We ran r2SCAN+rVV10 on the tetragonal polymorph of Hf0.5Zr0.5O2 (P42/nmc) with 9.38% of its cation sites taken by Al and 9.38% by P (fully relaxed Hf13Zr13Al3P3O64 supercell, one special quasi-random structure) (remark: this method missed its lab check; the tetragonal cell is distorted, and is tetragonal only on average) and found that its relative energy (monoclinic phase = 0) is -83.6 meV per formula unit.
When Ge-doped tetragonal Hf0.5Zr0.5O2 (P42/nmc) with 25% of the cation sites substituted (fully relaxed Hf12Zr12Ge8O64 supercell, one special quasi-random structure) is calculated with HSE06 on r2SCAN+rVV10 geometries (remark: the same calculation in r2SCAN+rVV10 missed its lab check; the monoclinic phase is strongly distorted; the tetragonal cell is distorted, and is tetragonal only on average), the relative energy (monoclinic phase = 0) is 6.0 meV per formula unit.